DFT results

According to PET-MAD-S 1.6 (machine-learned potential), tetragonal MgAu<sub>5</sub>Zn<sub>2</sub> [I4/mmm] has a bulk modulus B<sub>0</sub> of 108 GPa.

At the PET-OMat-S (machine-learned potential) level, orthorhombic Ba<sub>2</sub>Sc<sub>2</sub>O<sub>5</sub> [Pbam] (at a pressure of 6 GPa) shows a V/N of 15.3 Å^3/atom.